First-principles data

According to HSE06, KInCr2O8 (R-3) has a calculated band gap of 4.1 eV.